Computed values

RuO₄ on pristine TiN(111) with an outermost Ti layer, not dissociated, surface concentration 1.08E14 cm-2; r2SCAN+rVV10 (remark: partly dissociated, with a bond stretched by over 18%; may include a change of the slab's magnetic state; the slab's magnetism is unchecked; the slab's magnetism is probably much exaggerated; at best metastable, as a reacted form is lower in r2SCAN+rVV10); shortest bond from adsorbate Ru to surface Ti 2.64 Å; shortest bond from adsorbate O to surface Ti 1.88 Å; largest change in Ru-O bond length on adsorption 0.450 Å